Calculated properties

According to DFT-PBEsol, ordered ScCu<sub>2</sub>Al<sub>2.5</sub>Ga<sub>0.5</sub> [Cmmm] has a theoretical energy gap of 0.0 eV. At the MS-PBEl level, the (001) YbAu<sub>3</sub> surface [Pmmn] (5.2 Å thick) (remark: 4f levels left out) shows a theoretical energy gap of 0.0 eV. At the HSE12s level, the (010) surface of Zr2Ru3PdSi3 [Amm2] (5.4 Å film) shows a theoretical energy gap of 0.0 eV. According to DFT (r2SCAN), the (110) Ni<sub>4</sub>AgAl<sub>5</sub> surface [P4/mmm] (4.1 Å thick) has a theoretical energy gap of 0.0 eV. According to hybrid DFT (HSE06), the (110) Hf<sub>2</sub>TaRu surface [P4/mmm] (4.5 Å thick) has a theoretical energy gap of 0.0 eV. According to GAM, the (100) NbV<sub>6</sub>Mo<sub>2</sub> surface [C2/m] (9.1 Å thick) has a theoretical energy gap of 0.0 eV. At the DFT (r2SCAN) level, the (001) scheelite-type EuMoO<sub>4</sub> surface (8.6 Å thick) (remark: doubtful: the gap is so narrow that the bands may be crossed or inverted) shows a theoretical energy gap of 0.1 eV. At the DFT-PBEsol level, InGa<sub>2</sub>AsSb<sub>2</sub> [Imm2] shows a theoretical energy gap of 0.0 eV. Experimentally, bulk Ag2GeTe3 (phase not stated) has a band gap of 0.25 eV (electrical). According to DFT (r2SCAN), the (110) Ag<sub>2</sub>GeTe<sub>3</sub> surface [Cmc2<sub>1</sub>] (13.2 Å thick) has a theoretical energy gap of 0.7 eV. According to hybrid DFT (HSE06), the (100) TiTa<sub>2</sub>NbC<sub>4</sub> surface [I-4m2] (11.0 Å thick) has a theoretical energy gap of 0.0 eV. According to hybrid DFT (HSE06), the (100) Ni<sub>5</sub>Ga<sub>2</sub>Sb surface [I4/mmm] (7.5 Å thick) has a theoretical energy gap of 0.0 eV. According to DFT-PBEsol, ZnSeF [C2] has a theoretical energy gap of 1.4 eV.